Q: What does optB88-vdW give for Ag2Cu2Rh [C2/m, #12]?
A: The density of states within about 0.4 eV of the Fermi level is 0.644 states/eV per atom and the energy of mixing from RhCu4 and RhAg4 in the I4/m structure is 76.86 meV/atom.

Task: estimate the MS1 result for Hf2V4CN5 [P3m1].
Answer: density of states within about 0.4 eV of the Fermi level 0.595 states/eV per atom

Q: What does DFT (PBEsol) give for CoRu2Cu [P4/mmm]?
A: The density of states within about 0.4 eV of the Fermi level is 1.240 states/eV per atom, the spin polarisation near the Fermi level is -7.96 % and the largest spin moment on one atom is 0.678 μB.

Task: estimate the DFT (PBEsol) result for SrNi2Zn2 [Fmmm].
Answer: density of states within about 0.4 eV of the Fermi level 0.511 states/eV per atom and highest zone-centre vibration of the computed cell 235.4 cm⁻¹

Task: estimate the DFT-LDA result for Sc6As2PS3 [C2/m, #12].
Answer: density of states within about 0.4 eV of the Fermi level 0.378 states/eV per atom

Q: What does DFT (PBEsol) give for CaCu2O3 [Pmmn]?
A: The density of states within about 0.4 eV of the Fermi level is 0.282 states/eV per atom.

Task: estimate the r2SCAN meta-GGA result for beta-Sn.
Answer: density of states within about 0.4 eV of the Fermi level 0.471 states/eV per atom

Task: estimate the r²SCAN+D3(BJ) result for AgPd [Fddd, #70].
Answer: density of states within about 0.4 eV of the Fermi level 0.431 states/eV per atom

Q: What does MS1 give for WNi3TiHf [R3m, #160]?
A: The density of states within about 0.4 eV of the Fermi level is 1.106 states/eV per atom and the energy of mixing from HfTiNi4 and HfTiW4 in the F-43m structure is 123.0 meV/atom.

Task: estimate the DFT (PBEsol) result for CoSn4 [Ccce].
Answer: density of states within about 0.4 eV of the Fermi level 0.448 states/eV per atom

Task: estimate the HSE06 hybrid DFT result for Ti2InN [C2/m].
Answer: density of states within about 0.4 eV of the Fermi level 0.370 states/eV per atom

Task: estimate the HSEsol result for ScAu4 [C2/m].
Answer: density of states within about 0.4 eV of the Fermi level 0.208 states/eV per atom

Q: What does r2SCAN meta-GGA give for Ga3Y6Zn2Si [I4mm, #107]?
A: The density of states within about 0.4 eV of the Fermi level is 0.481 states/eV per atom.

Task: estimate the DFT (PBEsol) result for Pt2PdRh3O6 [C2/m, #12].
Answer: density of states within about 0.4 eV of the Fermi level 0.255 states/eV per atom, shear modulus (Hill average) 62.09 GPa, Young's modulus (Hill average) 170.3 GPa, highest zone-centre vibration of the computed cell 681.8 cm⁻¹, energy of mixing from RhPdO2 and RhPtO2 in the R-3m structure 2.033 meV/atom and Poisson's ratio (Hill average) 0.372

Task: estimate the HSE06 hybrid DFT result for CaHfNb2B8 [Immm].
Answer: density of states within about 0.4 eV of the Fermi level 0.135 states/eV per atom

Task: estimate the HSE06 hybrid DFT result for CuAl [P21/m, #11].
Answer: density of states within about 0.4 eV of the Fermi level 0.216 states/eV per atom

Q: What does DFT-LDA give for ZrHfH4 [P4/mmm, #123]?
A: The density of states within about 0.4 eV of the Fermi level is 0.203 states/eV per atom and the energy of mixing from ZrH2 and HfH2 in the I4/mmm structure is -1.583 meV/atom.

Q: What does HSE06 hybrid DFT give for D022 NbAl3 [I4/mmm]?
A: The density of states within about 0.4 eV of the Fermi level is 0.125 states/eV per atom and the highest zone-centre vibration of the computed cell is 386.1 cm⁻¹.

Q: What does HSE06 hybrid DFT give for AuAgPt2Zr8 [I4/mmm, #139] ((100) in-plane biaxial strain of -2.4%, no out-of-plane cell relaxation)?
A: The density of states within about 0.4 eV of the Fermi level is 0.437 states/eV per atom, the energy relative to the unstrained cell is 22.61 meV/atom and the mean in-plane stress, positive in tension is -7.750 GPa.

Task: estimate the r2SCAN meta-GGA result for Ni3Fe [P4/mmm, #123] (remark: not the ground state).
Answer: density of states within about 0.4 eV of the Fermi level 0.835 states/eV per atom, spin polarisation near the Fermi level -31.07 % and largest spin moment on one atom 3.373 μB
Experiment gives Ni3Fe (phase not stated) an ordered moment of 2.91 μB (for Fe).

Task: estimate the TM result for TaWV2S8 [Pmm2] (+1.6% biaxial strain in the (010) plane).
Answer: density of states within about 0.4 eV of the Fermi level 0.416 states/eV per atom, spin polarisation near the Fermi level -15.26 % and largest spin moment on one atom 1.140 μB

Task: estimate the DFT-LDA result for LaBi2Sb [C2/m].
Answer: density of states within about 0.4 eV of the Fermi level 0.544 states/eV per atom

Q: What does optB86b-vdW give for MoTi3Zr2C6 [P4/mmm, #123]?
A: The density of states within about 0.4 eV of the Fermi level is 0.339 states/eV per atom.

Q: What does DFT-LDA give for V2CAs2 [C2/m, #12]?
A: The density of states within about 0.4 eV of the Fermi level is 0.610 states/eV per atom.

Task: estimate the DFT (PBEsol) result for Au2InSnBiSb [P-4m2].
Answer: density of states within about 0.4 eV of the Fermi level 0.430 states/eV per atom, highest zone-centre vibration of the computed cell 140.0 cm⁻¹ and energy of mixing from Au2InSn2Sb and Au2InBi2Sb in the P-4m2 structure -2.311 meV/atom

Q: What does r²SCAN+rVV10 give for MnNb5 [P4/mmm, #123]?
A: The density of states within about 0.4 eV of the Fermi level is 0.938 states/eV per atom.

Q: What does LAK give for Ni4Y3La [Cm, #8]?
A: The density of states within about 0.4 eV of the Fermi level is 0.736 states/eV per atom.

Q: What does DFT (PBEsol) give for NbYSe4 [C2/c, #15] (+2% (010) biaxial strain)?
A: The density of states within about 0.4 eV of the Fermi level is 0.168 states/eV per atom, the energy relative to the unstrained cell is 6.827 meV/atom and the mean in-plane stress, positive in tension is 2.259 GPa.

Q: What does SCAN give for Mo6As5P [P-62m]?
A: The density of states within about 0.4 eV of the Fermi level is 0.406 states/eV per atom.

Q: What does r2SCAN meta-GGA give for TiMoZrTe6 [R3, #146]?
A: The density of states within about 0.4 eV of the Fermi level is 0.383 states/eV per atom, the spin polarisation near the Fermi level is 16.39 % and the largest spin moment on one atom is 1.866 μB.

Task: estimate the OFR2 result for BiSc4Sb3Se4 [I4mm, #107].
Answer: density of states within about 0.4 eV of the Fermi level 0.446 states/eV per atom

Q: What does DFT (PBEsol) give for W2PbBaO6 [Fm-3m, #225]?
A: The density of states within about 0.4 eV of the Fermi level is 0.377 states/eV per atom, the shear modulus (Hill average) is 66.74 GPa, the Young's modulus (Hill average) is 181.4 GPa, the highest zone-centre vibration of the computed cell is 692.6 cm⁻¹, the Poisson's ratio (Hill average) is 0.359 and the longitudinal speed of sound in a polycrystal is 5.381 km/s.